Simulation summary

Crystal  Space group  Functional  Result
InAlP2  #115  SevenNet-0 (machine-learned potential)  lowest ω_opt(Γ) (< 0 if imaginary) 60.08 1/cm
NaLaSnO4  #129  SOGGA11  m_e* 0.47 m0